DFT results

Q: What does PBEsol + Landauer transport give for the hcp Ru(0001) / Pnma Rh2Si(010) junction (bottom-up sequence, lattice matching 12:2 (surface cells), largest strain 2.4%, in-plane rotation of close-packed rows 3° per successive crystal) (remark: the same calculation in r2SCAN missed its lab check on sharp joins of pure metals; an idealized interface)?
A: The area-specific resistance is 1.98 fΩ m², the average electron reflection coefficient, incident from the bottom Ru is 81.6 %, the mean electron reflection probability for incidence from the upper Rh2Si is 38.2 % and the area-normalized Landauer conductance is 0.3030 ×10¹⁵ S/m².

Q: What does optB88-vdW//rev-vdW-DF2 give for the reaction Al(CH3)Br2* → Al(CH3)Br* + Br* on Mo(111) (remark: the same calculation in rev-vdW-DF2 missed its lab check)?
A: The intrinsic activation energy of the surface step, from the adsorbed reactant is 0.16 eV and the ETS relative to the gas-phase reactant is -3.46 eV.